Simulation summary

formula & system & method & remark & thermochemical onset at 0 K [eV] \\
\hline
gas-phase dissociative electron attachment e⁻ + SnCl3(NMe2) → SnCl2(NMe2) + Cl⁻ & - & ωB97M-V//ωB97X-D3(BJ) & not checked against measurements & -0.29 \\
gas-phase dissociative electron attachment e⁻ + SiH3(vinyl) → SiH2(vinyl)⁻ + H & - & ωB97M-V//ωB97X-D3(BJ) & not checked against measurements & 2.49 \\
reaction WF3Cl2(g) + e⁻ → WF2Cl2(g) + F⁻(g) & - & CCSD(T)//ωB97X-D3(BJ) & not checked against measurements & 1.45 \\
dissociative electron ionisation of an isolated ZrCl4(PH3) molecule giving neutral ZrCl3(PH3), Cl⁺ and 2 outgoing electrons & - & PBE0-D3(BJ)//ωB97X-D3(BJ) & not checked against measurements & 17.61 \\
the gas-phase ion-pair formation e⁻ + TiCp(OMe)3 → TiCp(OMe)2⁺ + OCH3⁻ + e⁻ & - & ωB97M-V//ωB97X-D3(BJ) & not checked against measurements & 8.40 \\
gas-phase dissociative electron attachment e⁻ + GeCl(NMe2)2 → GeCl(NMe2) + NMe2⁻ & - & PBE0-D3(BJ)//ωB97X-D3(BJ) & not checked against measurements & 0.52 \\
gas-phase dissociative ionization e⁻ + BCl(OiPr) → BCl⁺ + OiPr + 2 e⁻ & - & B2GP-PLYP-D3(BJ)//ωB97X-D3(BJ) & not checked against measurements & 14.09 \\
the gas-phase dissociative electron attachment e⁻ + GaMe2(NEt2) → GaMe2 + NEt2⁻ & - & PBE0-D3(BJ)//ωB97X-D3(BJ) & not checked against measurements & 2.64 \\
gas-phase EI fragmentation pathway PtCl2(CO)2 + e⁻ → [PtCl2(CO)]⁺ + CO + 2e⁻ & - & B2GP-PLYP-D3(BJ)//ωB97X-D3(BJ) & not checked against measurements & 11.68 \\
gas-phase dissociative ionization e⁻ + AlMe3(py) → AlMe3⁺ + pyridine + 2 e⁻ & py: pyridine & PBE0-D3(BJ)//ωB97X-D3(BJ) & not checked against measurements & 9.85 \\
gas-phase dissociative electron attachment e⁻ + PMe2(OSiMe3) → PMe(OSiMe3)⁻ + CH3 & - & B2GP-PLYP-D3(BJ)//ωB97X-D3(BJ) & not checked against measurements & 2.45 \\
gas-phase ion-pair formation e⁻ + AlEt2Cl → AlEtCl⁻ + C2H5⁺ + e⁻ & - & B2GP-PLYP-D3(BJ)//ωB97X-D3(BJ) & not checked against measurements & 9.81 \\
dissociative electron ionisation of an isolated Zr(SiH3)Cl3 molecule giving neutral Zr(SiH3)Cl2, Cl⁺ and 2 outgoing electrons & - & ωB97M-V//ωB97X-D3(BJ) & not checked against measurements & 18.09 \\
the gas-phase dissociative ionization e⁻ + TaHCl → TaH + Cl⁺ + 2 e⁻ & - & B2GP-PLYP-D3(BJ)//ωB97X-D3(BJ) & not checked against measurements; includes a large, rough spin-orbit shift; a ground state's spin is unsure & 17.70 \\
reaction SiHCl2I(g) + e⁻ → SiHCl2⁻(g) + I(g) & - & CCSD(T)//ωB97X-D3(BJ) & not checked against measurements & 0.77 \\
fragmentation of gaseous WO2(NH2) into WO2 and NH2⁻ upon electron capture & - & ωB97M-V//ωB97X-D3(BJ) & not checked against measurements; spin-contaminated & 4.00 \\